| crystal | symmetry | system | functional | ΔEf [eV per atom] |
|---|---|---|---|---|
| WICl2 | Cmcm | - | r2SCAN+U | -0.8 |
| Cs2AgInBr6 | P4/mmm | - | HSEsol | -1.3 |
| orthorhombic PbSbO2I | Cmcm, #63 | - | r2SCAN+rVV10 | -1.3 |
| trigonal RuOs8Pd | P3m1, #156 | spin-restricted | r2SCAN meta-GGA | 0.0 |
| hexagonal LuSiB | P-6m2, #187 | - | r2SCAN meta-GGA | -0.7 |
| orthorhombic CuFeI3 | C2221, #20 | - | r2SCAN+rVV10 | -0.2 |
| cubic RbLu2Cl6 | Fm-3m, #225 | - | r2SCAN meta-GGA | -2.3 |
| CsBe2(BO3)F2 | R32 | - | HSE06 hybrid DFT | -2.9 |